Calculated properties

the gas-phase dissociative ionization e⁻ + MgH(tBu) → MgH + tBu⁺ + 2 e⁻
functional: B2GP-PLYP-D3(BJ)//ωB97X-D3(BJ)
remark: not checked against measurements
thermodynamic threshold (T = 0 K): 8.72 eV

gas-phase dissociative ionization e⁻ + Al(EtCp) → Al + EtCp⁺ + 2 e⁻
functional: ωB97M-V//ωB97X-D3(BJ)
remark: not checked against measurements; a ground state's spin is unsure
thermodynamic threshold (T = 0 K): 11.94 eV